{"compound": "In₄GaAsSb₄", "space_group": "Imm2", "system": "(001)-plane biaxial strain: +1.6%", "method": "DFT (PBEsol)", "remark": "doubtful", "E_strained − E_unstrained [meV per atom]": 2.960}
{"compound": "CaCu₂O₃", "space_group": "Pmmn", "system": "(001)-plane biaxial strain: -1%", "method": "MACE-MPA-0 (machine-learned potential)", "E_strained − E_unstrained [meV per atom]": 1.358, "half-trace of the in-plane stress tensor (compression negative) [GPa]": -1.694}
{"compound": "Mg₄CuGa", "space_group": "I422", "system": "(110) plane strained biaxially by +2.4%, remaining dimensions unchanged", "method": "PET-OMAD-S (machine-learned potential)", "E_strained − E_unstrained [meV per atom]": 7.419, "half-trace of the in-plane stress tensor (compression negative) [GPa]": 2.532}
{"compound": "SnS", "space_group": "P21/m", "system": "+1.5% biaxial strain in the (010) plane", "method": "PET-MAD-S 1.6 (machine-learned potential)", "E_strained − E_unstrained [meV per atom]": 1.317, "half-trace of the in-plane stress tensor (compression negative) [GPa]": 0.529}
{"compound": "neptunium disilicide", "space_group": "C2/c", "system": "uniaxial strain ∥ [010]: +3.6%", "method": "MACE-MPA-0 (machine-learned potential)", "E_strained − E_unstrained [meV per atom]": 12.21, "uniaxial stress (tension positive) [GPa]": 5.704}
{"compound": "Hf₂Ga₃", "space_group": "Cmcm", "system": "uniaxial strain ∥ [010]: -0.75%", "method": "PET-OMat-S (machine-learned potential)", "E_strained − E_unstrained [meV per atom]": 0.332, "uniaxial stress (tension positive) [GPa]": -0.451}
{"compound": "B1 thallium monochloride", "system": "(110)-plane biaxial strain: +2%", "method": "GAM", "E_strained − E_unstrained [meV per atom]": 1.749, "half-trace of the in-plane stress tensor (compression negative) [GPa]": 0.526}
{"compound": "BaSeP₂O₈", "space_group": "C2/m", "system": "(001)-plane biaxial strain: -4.5%", "method": "BEEF-vdW", "E_strained − E_unstrained [meV per atom]": 27.92, "half-trace of the in-plane stress tensor (compression negative) [GPa]": -6.901}
{"compound": "MnPt₃Ni₄", "space_group": "P4/mmm", "system": "(001)-plane biaxial strain: -1%", "method": "DFT (PBEsol)", "remark": "not the ground state", "E_strained − E_unstrained [meV per atom]": 1.866, "half-trace of the in-plane stress tensor (compression negative) [GPa]": -2.446}
{"compound": "Rb₂SiSb₂", "space_group": "Ibam", "system": "(010)-plane biaxial strain: +1%", "method": "r2SCAN meta-GGA", "E_strained − E_unstrained [meV per atom]": 1.114, "half-trace of the in-plane stress tensor (compression negative) [GPa]": 0.446}
{"compound": "La4NiO8", "space_group": "Cmmm", "system": "+1% uniaxial strain along [001]", "method": "r2SCAN meta-GGA", "E_strained − E_unstrained [meV per atom]": 0.519, "uniaxial stress (tension positive) [GPa]": 1.342}
{"compound": "MgSn5O6", "space_group": "P4mm", "system": "-1% biaxial strain in the (001) plane", "method": "MACE-MPA-0+D3(BJ) (machine-learned potential)", "E_strained − E_unstrained [meV per atom]": 1.673, "half-trace of the in-plane stress tensor (compression negative) [GPa]": -1.525}
{"compound": "InGaSb₂", "space_group": "P4/mmm", "system": "uniaxial strain ∥ [110]: +3%", "method": "DFT (PBEsol)", "remark": "doubtful: the k-mesh, or the interpolation on it, may be too coarse", "E_strained − E_unstrained [meV per atom]": 6.875, "uniaxial stress (tension positive) [GPa]": 2.689}
{"compound": "MgHf2Ni9", "space_group": "P4/mmm", "system": "+0.8% biaxial strain in the (001) plane", "method": "PET-OMat-S (machine-learned potential)", "E_strained − E_unstrained [meV per atom]": 1.034, "half-trace of the in-plane stress tensor (compression negative) [GPa]": 1.625}
{"compound": "TaPd₇", "space_group": "I4/mmm", "system": "(110)-plane biaxial strain: -1.5%", "method": "GFN1-xTB (tight binding)", "E_strained − E_unstrained [meV per atom]": 4.585, "half-trace of the in-plane stress tensor (compression negative) [GPa]": -3.315}
{"compound": "yttrium hexaboride", "space_group": "Pm3̄m", "system": "uniaxial strain ∥ [111]: +3%", "method": "PET-MAD-S 1.6 (machine-learned potential)", "E_strained − E_unstrained [meV per atom]": 3.275, "uniaxial stress (tension positive) [GPa]": 3.422}
{"compound": "InSH", "space_group": "Pm", "system": "uniaxial strain ∥ [001]: +2%", "method": "r2SCAN+D3(BJ)", "E_strained − E_unstrained [meV per atom]": 1.413, "uniaxial stress (tension positive) [GPa]": 1.082}
{"compound": "calcium scandium oxide", "space_group": "Pnma", "system": "[100], [010] shear strain component = +3.6%", "method": "r2SCAN meta-GGA", "E_strained − E_unstrained [meV per atom]": 3.735, "σ_shear [GPa]": 2.793}
{"compound": "L12 TiPd₃", "space_group": "Pm3̄m", "system": "(111)-plane biaxial strain: -1.2%", "method": "MEAM (force field)", "E_strained − E_unstrained [meV per atom]": 4.126, "half-trace of the in-plane stress tensor (compression negative) [GPa]": -3.813}
{"compound": "GaAlPAs", "space_group": "Pmm2", "system": "(001)-plane biaxial strain: -1%", "method": "DFT-LDA", "E_strained − E_unstrained [meV per atom]": 1.705, "half-trace of the in-plane stress tensor (compression negative) [GPa]": -1.302}
{"compound": "vysotskite (palladium monosulfide)", "space_group": "P4₂/m", "system": "uniaxial strain ∥ [100]: -1.2%", "method": "DFT (PBEsol)", "E_strained − E_unstrained [meV per atom]": 0.710, "uniaxial stress (tension positive) [GPa]": -1.099}
{"compound": "BaPtGe", "space_group": "P2₁3", "system": "(001)-plane biaxial strain: -2%", "method": "PET-OMat-S (machine-learned potential)", "E_strained − E_unstrained [meV per atom]": 3.484, "half-trace of the in-plane stress tensor (compression negative) [GPa]": -0.847}
{"compound": "CsRbPtH₄", "space_group": "I4̄m2", "system": "uniaxial strain ∥ [100]: +2%, transverse dimensions constant", "method": "r2SCAN meta-GGA", "E_strained − E_unstrained [meV per atom]": 0.491, "uniaxial stress (tension positive) [GPa]": 0.345}
{"compound": "V7Rh", "space_group": "I4/mmm", "system": "-3% biaxial strain in the (001) plane", "method": "DFT (PBEsol)", "E_strained − E_unstrained [meV per atom]": 28.61, "half-trace of the in-plane stress tensor (compression negative) [GPa]": -12.47}
{"compound": "YFe₂GeP", "space_group": "I4mm", "system": "uniaxial strain ∥ [110]: +1.2%", "method": "MACE-MPA-0 (machine-learned potential)", "E_strained − E_unstrained [meV per atom]": 1.086, "uniaxial stress (tension positive) [GPa]": 1.961}
{"compound": "TiRuSi", "space_group": "Pnma", "system": "-1% uniaxial strain along [010]", "method": "DFT (PBEsol)", "E_strained − E_unstrained [meV per atom]": 0.724, "uniaxial stress (tension positive) [GPa]": -1.596}
{"compound": "alpha-perfluoromethane", "space_group": "C2/c", "system": "(001) plane strained biaxially by +1.5%, remaining dimensions unchanged", "method": "r2SCAN+rVV10", "E_strained − E_unstrained [meV per atom]": 0.395, "half-trace of the in-plane stress tensor (compression negative) [GPa]": 0.332}
{"compound": "Y₄Rh₃Pt", "space_group": "P4/mmm", "system": "(110)-plane biaxial strain: +3%", "method": "PET-MAD-S 1.6 (machine-learned potential)", "E_strained − E_unstrained [meV per atom]": 17.05, "half-trace of the in-plane stress tensor (compression negative) [GPa]": 4.487}
{"compound": "columbium carbide", "space_group": "P6̄m2", "system": "uniaxial strain ∥ [0001]: -1.6%", "method": "SevenNet-0 (machine-learned potential)", "E_strained − E_unstrained [meV per atom]": 4.503, "uniaxial stress (tension positive) [GPa]": -7.557}
{"compound": "ScNi2Pt2Au", "space_group": "Imm2", "system": "+2.4% biaxial strain in the (001) plane, other dimensions held", "method": "r2SCAN meta-GGA", "remark": "doubtful", "E_strained − E_unstrained [meV per atom]": 21.39}
{"compound": "Fe₅Ge", "space_group": "P3̄m1", "system": "(112̄0)-plane biaxial strain: -1%", "method": "PET-OMat-S (machine-learned potential)", "E_strained − E_unstrained [meV per atom]": 2.169, "half-trace of the in-plane stress tensor (compression negative) [GPa]": -3.040}
{"compound": "zirconium silicon sulfide", "space_group": "P4/nmm", "system": "(110) plane strained biaxially by -3%, remaining dimensions unchanged", "method": "r2SCAN meta-GGA", "E_strained − E_unstrained [meV per atom]": 36.17, "half-trace of the in-plane stress tensor (compression negative) [GPa]": -12.24}